Calculated properties

When Zr5Tl (Amm2) is calculated with AM05 (remark: doubtful: it includes the strain energy of another functional's geometry), the energy relative to the Cmmm phase is 61.27 meV atom⁻¹.
When RhAu4 (Immm) is calculated with vdW-DF-cx, the atomic volume is 16.7 Å³ per atom.